First-principles data

Ba11Os4O24 (I4_1/a) by r2SCAN => energy above hull 0.0 meV/atom, cohesive energy 5.52 eV/atom, density 7.02 g/cm³, formation energy with spin-orbit coupling -2.369 eV/atom